DFT results

## Ni3Sn-type InTi₃
DFT-PBEsol results
heat of formation: -0.18 eV/atom

## SnPbCa₂O₆ in P4/mmm
DFT-PBEsol results
heat of formation: -1.85 eV/atom

## Hf3Se2S4 in P-1
r2SCAN+D3(BJ) results
heat of formation: -1.78 eV/atom

## BaPbSn2O6 in P4/mmm
TPSS results
remark: doubtful: it includes the strain energy of another functional's geometry
heat of formation: -1.91 eV/atom

## Zn₄KAsO₃ in P6̄m2
DFT-PBE results
heat of formation: -0.94 eV/atom

## PbAu₂PSb in Amm2
DFT (LDA) results
remark: doubtful: it includes the strain energy of another functional's geometry
heat of formation: 0.11 eV/atom

## Ni3Cd3Se4 in Pm
DFT-r2SCAN results
remark: doubtful: it includes the strain energy of another functional's geometry
heat of formation: -0.25 eV/atom

## SnPbO₃ in R32
DFT-PBEsol results
heat of formation: -1.40 eV/atom

## Nb₂KNaO₆ in R3
SevenNet-l3i5 (machine-learned potential) results
heat of formation: -2.42 eV/atom

## LaAuTe₂ in R3̄m
DFT-PBE results
heat of formation: -0.78 eV/atom

## baddeleyite-type HfO₂
DFT-r2SCAN results
remark: doubtful: it includes the strain energy of another functional's geometry
heat of formation: -3.80 eV/atom
lab value: formation enthalpy = -1113 kJ/mol, or -3.845 eV/atom (monoclinic, 298 K)

## SnGeIn4Te8, sheet
PET-OMAD-S (machine-learned potential) results
heat of formation: -0.22 eV/atom

## Sn₃Pb₄S₅Se₂ in R3m
DFT-PBE results
heat of formation: -0.49 eV/atom

## MgHg3Se4 in Pm
PBE+D3(BJ) results
remark: doubtful: it includes the strain energy of another functional's geometry
heat of formation: -0.40 eV/atom

## InBiSb₂Te₆, 2D slab
PET-OMat-S (machine-learned potential) results
heat of formation: -0.18 eV/atom

## SbBN₂ in P3̄m1
DFT (LDA) results
heat of formation: 0.15 eV/atom

## Ag₅In₃O₄ in P2
DFT-PBE results
heat of formation: -0.27 eV/atom

## YNb in R-3m
DFT-PBE results
heat of formation: 0.49 eV/atom

## SnGeBi2Te5 in Cm
DFT-r2SCAN results
remark: doubtful: it includes the strain energy of another functional's geometry
heat of formation: -0.15 eV/atom

## TaNb4P5 in P-6m2
DFT-PBE results
heat of formation: -1.02 eV/atom

## NbTaNa₂O₆ in P4mm
revPBE results
remark: doubtful: it includes the strain energy of another functional's geometry
heat of formation: -2.44 eV/atom

## In₂ZnSe₄ in Aem2
PET-OMAD-S+D3(BJ) (machine-learned potential) results
heat of formation: -0.50 eV/atom

## B20 OsSi
PET-MAD-S 1.6 (machine-learned potential) results
heat of formation: -0.36 eV/atom
lab value: formation enthalpy = -65.2 kJ/mol (298 K)

## ZnMg₃Se₄ in Pm3̄m
PBE+D3(BJ) results
heat of formation: -1.07 eV/atom

## Sn4SSe2Te in Pm
rev-vdW-DF2 results
heat of formation: -0.44 eV/atom

## Ag₂NaPS₄ in I4̄2m
DFT-PBE results
remark: doubtful: it includes the strain energy of another functional's geometry
heat of formation: -0.43 eV/atom

## V₂LiO₄ in Fd3̄m, starting from the Imma phase
DFT-PBE results
heat of formation: -2.35 eV/atom

## PdTa2S4Se2, sheet
DFT-PBEsol results
heat of formation: -0.82 eV/atom

## CoPt3GeSi3 in Pm
DFT-PBEsol results
remark: doubtful: it includes the strain energy of another functional's geometry
heat of formation: -0.64 eV/atom

## ZrWN2 in P-6m2
revPBE results
remark: doubtful: it includes the strain energy of another functional's geometry
heat of formation: -0.62 eV/atom

## V₃MoO₈ in Cm
DFT (LDA) results
heat of formation: -2.56 eV/atom

## NbTa₃N₄O₄ in Cm
DFT-PBEsol results
heat of formation: -1.96 eV/atom